DFT results

formula	system	method	remark	result
p(2×2) buckled-dimer reconstruction of clean Si(100)	band of the antisymmetric N-C stretch of CH3 bonded to N (mixed with the skeletal bend at Si bonded to N and three Si; rock of CH3 bonded to N; one mode per cell) at the reacting site after the step SiMe3(NMe2) → SiMe3* + NMe2*, in-plane cell area of 1.2 nm²	r2SCAN+rVV10	the product may have lower forms	harmonic wavenumber 1186 cm-1; harmonic wavenumber with D in place of H 1177 cm-1
Al(C2H5)2* + TaI5* -> Al(C2H5)2I* + TaI4* on Al-terminated Al3Ta (110)	-	optB88-vdW//rev-vdW-DF2	the same calculation in rev-vdW-DF2 missed its lab check; a lower minimum lies just before the saddle; further bonds break past the saddle; the top lies below the separated reactants or products	activation barrier from the separately adsorbed reactants -0.23 eV